With DFT-PBE, we obtain for Co5Li (C2/m) a magnetic moment per atom of 1.41 μ_B/atom.
With r2SCAN+rVV10, we obtain for Bi2Cl3O4P (P2_1/m) a magnetic moment per atom of 0.00 μ_B/atom.